Calculated properties

tetragonal Y-Pd-Bi compound Y₅Pd₂Bi (#140) by r2SCAN -> reflectance at 450 nm 34 %, reflectance at 550 nm 43 %, reflectance at 633 nm 53 %, reflectance at 650 nm 54 %
monoclinic YScGeO₅ (#15) by r2SCAN -> dE_g/dP 31.5 meV/GPa, calculated volume deformation potential of the band gap aV -3.64 eV, calculated logarithmic volume derivative of the minimum direct bandgap -3.64 eV, bulk modulus B 116 GPa
YScGeSe (R3m) by HSE06 -> calculated band gap 0.00 eV
monoclinic lithium calcium yttrium selenide LiCa₂YSe₄ (#10) by r2SCAN -> splitting of the top two valence bands 0.00 eV
tetragonal Sc-In-Ga compound Sc₁₂In₃Ga (#123) by r2SCAN -> magnetization 0.24 T, spin polarization ratio at the Fermi level 71 %
trigonal bismuth aluminum vanadium oxide BiAlV₂O₈ (#164) by r2SCAN -> Bi 6s electron count per atom (filled states) 1.8, occupied Bi 6s band center relative to the valence band maximum -8.38 eV, Bi 6p electron count per atom (filled states) 1.1, occupied Bi 6p band center relative to the valence band maximum -3.88 eV, Al 3p electron count per atom (filled states) 0.6, occupied Al 3p band center relative to the valence band maximum -4.30 eV
rhombohedral Sr-Pd-Cu-Zn compound SrPdCuZn (#160) by r2SCAN -> 400–700 nm absorption cross section per volume of a sphere in water in the small-particle limit 30 μm²/μm³, 700–1350 nm absorption cross section per volume of a sphere in water in the small-particle limit 6.2 μm²/μm³
orthorhombic TlSr₂Cu₂AmO₇ (#25) by r2SCAN -> ΔEf -2.00 eV atom⁻¹